First-principles data

When the reaction Rh(EtCp)(cod)* → Rh(cyclo[CCH2CH2CHCHCH2CH2CH])(EtCp)* + H* on Rh(211) precovered with 1.1 (EtCp) per nm² (1.78 nm² cell, cod: 1,5-cyclooctadiene) is calculated with RPBE//rev-vdW-DF2 (remark: an adsorbate's ring lies on the surface, and has nearly left its metal; DFT didn't follow the whole path; the reactant is unbound in this method, so this means little), the activation barrier from the adsorbed reactant is 1.57 eV.